Crystal  Space group  Functional  Formation energy per atom [eV per atom]  experiment
TaAl  P-3m1, trigonal  LDA  0.00  TaAl (phase not stated): formation enthalpy -19.2 kcal/mol (298 K)
TaW7  Im-3m, cubic  GGA-PBE  -0.05  -